First-principles data

Within r2SCAN ΔSCF, an In atom (with a share of the trapped electrons; neighbours O at 2.21, 2.24 and 2.26 Å; nearest metal Zn at 2.76 Å; 3.15 Å from the defect) at interstitial H (charge -1; as a hydroxyl; nearest metals In at 2.6 Å, Zn at 2.7 Å, In at 2.7 Å, Ga at 3.0 Å and Ga at 3.1 Å) in low-density a-InGaZnO4 model with ρ = 4.75 g·cm⁻³ (remark: not checked against measurements; a learned potential made the glass; metals trap two of the electrons, and in HSE06 such forms are almost never as stable as charge +1; without the cell's charged background, about 0.2 eV higher per unit of positive charge) is found to have a XPS chemical shift ΔEb of the In 3d level relative to its mean in the defect-free film of 0.01 eV.